formula; system; functional; highest harmonic wavenumber [cm-1]
[Cu(C3H4N2)(H2O)5]2+ cation in aqueous media; "octahedral, doublet, ligand bound by 1 ring N, protonated at ring N; ligand, in any protonation state: pyrazole"; B3LYP-D4/C-PCM with no outer waters; 3842